DFT results

compound  system  theory  remark  result
ferroelectric orthorhombic HfO₂  lanthanum substitutional on hafnium (LaHf), net spin 1 μB at charge 0 and 0 μB at charge -1  DFT-HSE06  the same atoms are lower as another defect; from an extrapolated curve; such values missed their lab check  Franck–Condon relaxation energy in charge state 0 after a vertical transition from charge state -1 1.06 eV; S (q = 0, from the q = -1 geometry) 31
α-quartz SiO₂  boron in an interstitial position (Bᵢ), net spin 0 μB at charge +1 and 1 μB at charge 0, in a metastable form at charge 0  DFT-r2SCAN  one charge is never the lowest (negative U); such values missed their lab check  Franck–Condon relaxation energy in charge state +1 after a vertical transition from charge state 0 1.71 eV; S (q = +1, from the q = 0 geometry) 66; effective phonon frequency ħΩ for charge state +1 in the +1/0 configuration coordinate diagram 22 meV; effective phonon frequency ħΩ for charge state 0 in the +1/0 configuration coordinate diagram 22 meV; luminescence band width at 0 K for capture of a hole by the defect with charge 0 0.61 eV